Calculated properties

## pristine monoclinic HfO2(-111), O atom (in C2F3O2; bonded to C, and to Hf of the surface; one of 2 alike) of reacted CF3COOH (split into C2F3O2 (on Hf) and H (on O)), adsorption density 0.76 nm⁻²
PBEsol ΔSCF on r²SCAN+rVV10 geometries results
remark: not checked against measurements; other products may be lower
O 1s binding energy shift relative to O bonded to C in gas-phase CF3COOH: -1.77 eV

## amorphous In-Ga-Zn-O (In:Ga:Zn = 3:1:1), O atom (neighbours In at 2.14 Å (which has 4 O), In at 2.14 Å (4 O), In at 2.17 Å (6 O), Zn at 2.19 Å (4 O); 1.96 Å from the defect) at an O vacancy holding one H (charge -1; as H on metal; the missing O was bonded to 3 In and 1 Zn; nearest metals In at 2.0 Å, Zn at 2.2 Å, In at 2.3 Å, In at 2.3 Å and Ga at 3.0 Å)
LAK ΔSCF on r²SCAN geometries results
remark: not checked against measurements; a learned potential made the glass; it may ionize in a larger cell; metals trap two of the electrons, and in HSE06 such forms are almost never as stable as charge +1; includes a lasting rearrangement of the glass; without the cell's charged background, about 0.2 eV higher per unit of positive charge
O 1s core-level binding energy shift relative to the O average in the defect-free film: -0.34 eV

## a-InGaO (In:Ga = 1:1), O atom (neighbours Ga at 1.88 Å (which has 4 O), Ga at 1.98 Å (5 O), In at 2.20 Å (5 O), In at 2.61 Å (5 O); 2.25 Å from the defect) at an O vacancy (charge 0; the missing O was bonded to 3 In and 1 Ga; nearest metals In at 1.7 Å, In at 2.0 Å, In at 2.4 Å, Ga at 2.4 Å and Ga at 3.4 Å)
r²SCAN ΔSCF results
remark: not checked against measurements; a learned potential made the glass
O 1s core-level binding energy shift relative to the O average in the defect-free film: -0.07 eV

## amorphous In-Ga-Zn oxide (In:Ga:Zn = 1:4:1), O atom (neighbours Ga at 1.89 Å (which has 4 O), Ga at 1.93 Å (4 O), Ga at 1.95 Å (4 O); 2.32 Å from the defect) at an O vacancy with one H 2.5 Å away (charge +1; as H on metal; the missing O was bonded to 3 Ga; the metals nearest to the vacant site are Ga at 1.8 Å, Ga at 2.2 Å, Ga at 2.3 Å, Zn at 2.8 Å and Ga at 3.1 Å)
HSE06 ΔSCF on r²SCAN geometries results
remark: not checked against measurements; a learned potential made the glass; without the cell's charged background, about 0.2 eV higher per unit of positive charge
O 1s core-level binding energy shift relative to the O average in the defect-free film: 0.69 eV

## (001) silicon with HfO2 over an interlayer of SiO2, O atom (bonded to 1 Si at 1.69 Å and 2 Hf at 2.08 to 2.31 Å; 2.5 Å from the defect's centre; 0.2 Å into the amorphous SiO2 from the SiO2/HfO2 interface nearest the channel's upper face) at an O vacancy (charge 0; 2.1 Å into the amorphous SiO2 from the SiO2/HfO2 interface nearest the channel's upper face) in a stack
r²SCAN ΔSCF on HSE06 geometries results
remark: atoms' shifts narrowly missed their lab check; one small model of the interface
O 1s core-level shift relative to the mean binding energy inside the defect-free amorphous SiO2 on the channel's upper face: -0.53 eV

## amorphous In-Ga-Zn-O (In:Ga:Zn = 5:1:3), O atom (of those within 4 Å) whose 1s level changes most at an O vacancy holding one H (charge +1)
r²SCAN ΔSCF results
remark: not checked against measurements; a learned potential made the glass; without the cell's charged background, about 0.2 eV higher per unit of positive charge; some sites aren't minima in HSE06; some sites include a lasting rearrangement of the glass
mean shift in O 1s core-electron binding energy (ΔCEBE) across 18 sites, measured from the oxygen average in the defect-free film: 0.08 eV
O 1s chemical shift with respect to the average O 1s binding energy in the defect-free film, lowest of 18 sites: -0.70 eV
maximum ΔEB(O 1s) over 18 sites, referenced to the mean for O in the defect-free film: 0.58 eV
chemical shift of the O 1s binding energy with respect to its average in the defect-free film, averaged over the 4 O atoms bound to 3 In and 1 Zn: 0.04 eV

## amorphous InGaZnO4 capped with amorphous SiO2 (model no. 2), O atom (bonded to 1 H at 0.97 Å, 2 Zn at 1.97 to 2.00 Å and 1 In at 2.44 Å; bonded to the added H; 1.1 Å into the amorphous InGaZnO4 from the interface) at an O vacancy with added H (charge +3; 0.3 Å into the amorphous InGaZnO4 from the interface) in a stack
r²SCAN ΔSCF on HSE06 geometries results
remark: atoms' shifts narrowly missed their lab check; one small model of the interface; includes a wider rearrangement of the stack; atoms move off their sites; the passivant doesn't stay bonded at the defect
defect-induced shift in the O 1s binding energy of the same atom: 3.45 eV